Simulation summary

crystal & case & theory & vacuum work function [eV] \\
\hline
FeSi-type RuGe & (0 0 1) face, 9.7 Å film & revPBE & 4.33 \\